| formula | case | functional | remark | E_HOMO − E_vac of the slab [eV] | conduction band minimum of the slab relative to vacuum [eV] |
|---|---|---|---|---|---|
| amorphous SiO2 with 4.1 OH per nm² | full inhibitor layer of 2,2,6,6-tetramethyl-3,5-heptanedione (enol) (bound by Hthd + OH* → C11H19O2* + H2O), 1.45 nm² cell, 1.4 molecules per nm² | r2SCAN+rVV10 | one patch of a glass that a learned potential made; the full layer is unfavourable at 200 °C and 100 Pa; the slab has a lower form | -5.50 | -2.46 |